Computed values

| Formula | Case | Theory | Remark | Initial-state O 1s binding energy relative to the average for oxygen in the defect-free film [eV] | Initial-state contribution to the O 1s binding energy shift, referenced to the same atom with no defect present [eV] |
|---|---|---|---|---|---|
| amorphous InGaZnO4 of low density (5.24 g/cm³) | O atom (bonded to 1 In, 1 Ga and 1 Zn; 2.75 Å from the defect) at an O vacancy (charge +2; the missing O was bonded to 1 Ga and 2 Zn; nearest metals Zn at 1.9 Å, Zn at 2.0 Å, Ga at 2.2 Å, Zn at 3.3 Å and Ga at 3.5 Å) | DFT (r2SCAN) | not checked against measurements; a learned potential made the glass; without the cell's charged background, about 0.2 eV higher per unit of positive charge; with the core hole its sign may differ | 0.32 | 0.38 |